Computed values

When LaYPt2 (Amm2) is calculated with DFT-r2SCAN (remark: metallic, and in good metals electrons carry most of the heat), the electron thermal conductivity ke at room temperature (WF law) is 38 W/(m·K), the Pugh's ratio B/G is 3.28, the longitudinal elastic wave velocity (vl) is 3.59 km/s, the transverse elastic wave velocity vt is 1.67 km/s, the mean sound velocity vm is 1.88 km/s, the θ_Debye is 195 K and the theoretical minimum κL is 0.47 W/(m·K).

When Rb4Np3PuO12 (Fmmm) is calculated with DFT-r2SCAN, the electron DOS mass mde is 6.1 mₑ, the NC (300 K) is 3.8e+20 per cm³, the splitting between the lowest CB and the next like-spin CB is 0.00 eV, the valence-band hole effective mass is 20 mₑ, the density-of-states mass md* for holes is 17 mₑ and the valence band effective density of states Nv at room temperature is 1.8e+21 per cm³.

When Ba5NbN5 (Pbcm) is calculated with DFT-r2SCAN, the energy spacing of the two uppermost valence bands is 0.00 eV.

When Zr2BiSb2 (P4/mbm) is calculated with DFT-r2SCAN, the wavelength of the reflectance dip is 440 nm and the reflectivity at the bottom of the spectral dip is 48 %.

We ran r²SCAN+U on NaCoAsO4 (R-3) and found that its closest As–O contact distance is 1.65 Å, its closest Co–O contact distance is 2.07 Å and its closest Na–O contact distance is 2.21 Å.

We ran DFT-r2SCAN on CeZnSbN (P4/nmm) and found that its number of electrons in occupied 5d states per Ce atom is 1.7, its DOS-weighted average of E − E_VBM over occupied Ce 5d states is -3.47 eV, its number of electrons in occupied 4f states per Ce atom is 1.0, its DOS-weighted average of E − E_VBM over occupied Ce 4f states is -1.99 eV, its number of electrons in occupied 3d states per Zn atom is 10 and its DOS-weighted average of E − E_VBM over occupied Zn 3d states is -7.92 eV.

We ran r²SCAN+U on K2FePuO6 (Fm-3m) and found that its atomic volume is 13.1 Å³/atom.

When K2GeO2S (C2/m) is calculated with DFT-r2SCAN, the electron effective mass at 15° from the normal to the bc plane is 0.36 mₑ and the electron mass transverse to that direction is 0.54 mₑ.

When Ni8Rh6Pt (P-1) is calculated with DFT-r2SCAN, the mean Ni Bader volume is 10.6 Å3, the mean Rh Bader volume is 14.3 Å3 and the mean Pt Bader volume is 16.1 Å3.

We ran DFT-r2SCAN on Hf3MoB4 (Pm) and found that its Fermi-level DOS including spin-orbit effects is 0.34 per eV per atom.

We ran DFT-r2SCAN on Ti2Bi (I4/mmm) and found that its average net Bader charge per Ti atom is 0.61 e and its average net Bader charge per Bi atom is -1.22 e.

When La2NiSn3 (Cm) is calculated with DFT-r2SCAN, the number of electrons in occupied 5s states per Sn atom is 1.4, the EF-referenced center of mass of the occupied Sn 5s partial DOS is -7.47 eV, the number of electrons in occupied 5p states per Sn atom is 2.7 and the EF-referenced center of mass of the occupied Sn 5p partial DOS is -2.55 eV.

We ran r²SCAN+rVV10 on ErAgP2Se6 (P-31c) and found that its electron DOS mass mde is 4.0 mₑ, its NC (300 K) is 2e+20 per cm³, its spacing of the two lowest CBs is 0.00 eV, its valence-band hole effective mass is 1.7 mₑ, its density-of-states mass md* for holes is 5.0 mₑ and its valence band effective density of states Nv at room temperature is 2.8e+20 per cm³.

We ran DFT-r2SCAN on ordered Ta0.5Nb0.5Au (Cmm2) and found that its elastic constant C44 is 21.4 GPa, its elastic constant C55 is 65.0 GPa and its elastic constant C66 is 45.6 GPa.

We ran DFT-r2SCAN on Ra2PtCmO6 (Fm-3m) and found that its orbital-resolved DOS at EF for Ra 6d (eV⁻¹ per Ra atom) is 0.13, its orbital-resolved DOS at EF for Pt 5d (eV⁻¹ per Pt atom) is 2.73, its curium 6d projected DOS at the Fermi energy per eV per curium atom is 0.043, its curium 5f projected DOS at the Fermi energy per eV per curium atom is 1.75 and its orbital-resolved DOS at EF for O 2p (eV⁻¹ per O atom) is 0.82.

When NaCrSnSe4 (Pm) is calculated with r²SCAN+SOC, the magnetocrystalline anisotropy K is 0.066 MJ/m³ and the MAE is 0.072 meV per magnetic atom.